Simulation summary

| Formula | Symmetry | System | Functional | Remark | Surface formation energy [J m⁻²] |
|---|---|---|---|---|---|
| purple plague (AuAl2) | Fm-3m | (331) surface | DFT (PBEsol) | - | 1.31 |
| LiBiTeSe | R3m | (0001) surface | r2SCAN+rVV10 | may be polar | 0.46 |